First-principles data

[MACE-MPA-0 (machine-learned potential)] ScRhGa [Pnma]: frequency of the lowest Γ-point optical mode (negative values denote imaginary frequencies) = 67.94 1/cm
[DFT (PBEsol)] Co2NbGe2 [I4/mmm]: frequency of the lowest Γ-point optical mode (negative values denote imaginary frequencies) = 133.0 1/cm
[DFT (PBEsol)] Li2SiO3 [Cmc21], uniaxial [010] strain of +1.2%: frequency of the lowest Γ-point optical mode (negative values denote imaginary frequencies) = 202.2 1/cm, ε∞ (isotropic average) = 2.718, orientationally averaged refractive index in the long-wavelength limit = 1.649; vs measured: unstrained Li2SiO3 (Cmc21): refractive index 1.604 (greatest principal value)
[DFT (PBEsol)] CdZnS2 [P-4m2]: frequency of the lowest Γ-point optical mode (negative values denote imaginary frequencies) = 44.45 1/cm, ε∞ (isotropic average) = 6.280, orientationally averaged refractive index in the long-wavelength limit = 2.506
[PET-OMat-S (machine-learned potential)] Ti3NbCN3 [Amm2]: frequency of the lowest Γ-point optical mode (negative values denote imaginary frequencies) = 150.9 1/cm
[PET-OMat-S (machine-learned potential)] Ga2AlAs3 [I-4m2], +1.2% biaxial strain in the (001) plane: frequency of the lowest Γ-point optical mode (negative values denote imaginary frequencies) = 74.50 1/cm
[EAM (force field)] Ag2Cu3 [I4/mmm]: frequency of the lowest Γ-point optical mode (negative values denote imaginary frequencies) = 81.39 1/cm
[MEAM (force field)] MoPt4 [I4/m]: frequency of the lowest Γ-point optical mode (negative values denote imaginary frequencies) = 106.6 1/cm
[PET-OMat-S (machine-learned potential)] NiCo3Ag3Cu [P-4m2]: frequency of the lowest Γ-point optical mode (negative values denote imaginary frequencies) = 85.38 1/cm
[DFT (PBEsol)] Nb3W6Mo2 [C2/m]: frequency of the lowest Γ-point optical mode (negative values denote imaginary frequencies) = 64.43 1/cm
[PET-OMAD-S (machine-learned potential)] In3Sc2N5 [C2/m]: frequency of the lowest Γ-point optical mode (negative values denote imaginary frequencies) = 113.9 1/cm
[N12] ZnInPSe [R3m]: frequency of the lowest Γ-point optical mode (negative values denote imaginary frequencies) = 61.04 1/cm
[PET-OMat-S (machine-learned potential)] Ti4GaAlN2 [P-6m2]: frequency of the lowest Γ-point optical mode (negative values denote imaginary frequencies) = 100.6 1/cm
[DFT (PBEsol)] MgZr3As [Pm-3m]: frequency of the lowest Γ-point optical mode (negative values denote imaginary frequencies) = -69.47 1/cm
[PET-OMat-S (machine-learned potential)] Ti4RuCu3 [Pmm2]: frequency of the lowest Γ-point optical mode (negative values denote imaginary frequencies) = 93.39 1/cm
[PET-OMat-S (machine-learned potential)] TaV2Ni6Hg3 [Cmmm]: frequency of the lowest Γ-point optical mode (negative values denote imaginary frequencies) = 42.92 1/cm
[PET-OMat-S (machine-learned potential)] RuAlCo [Pmm2] (remark: not the ground state): frequency of the lowest Γ-point optical mode (negative values denote imaginary frequencies) = 132.7 1/cm
[DFT (PBEsol)] SrOs2O6 [P63/mcm]: frequency of the lowest Γ-point optical mode (negative values denote imaginary frequencies) = 44.63 1/cm
[r²SCAN+rVV10] C4H5AsO4S [P-1]: frequency of the lowest Γ-point optical mode (negative values denote imaginary frequencies) = 35.17 1/cm
[PET-OMAD-S (machine-learned potential)] ScTiP2 [P4/mmm]: frequency of the lowest Γ-point optical mode (negative values denote imaginary frequencies) = 142.5 1/cm
[PET-OMat-S (machine-learned potential)] Ca8BiPTe4Br2 [C222]: frequency of the lowest Γ-point optical mode (negative values denote imaginary frequencies) = 50.26 1/cm
[MACE-MPA-0+D3(BJ) (machine-learned potential)] BaB2HfO6 [R-3]: frequency of the lowest Γ-point optical mode (negative values denote imaginary frequencies) = 74.15 1/cm
[DFT (PBEsol)] Ti2PSn [P63/mmc]: frequency of the lowest Γ-point optical mode (negative values denote imaginary frequencies) = 77.47 1/cm
[SevenNet-0 (machine-learned potential)] RuWO4 [I41md]: frequency of the lowest Γ-point optical mode (negative values denote imaginary frequencies) = 90.57 1/cm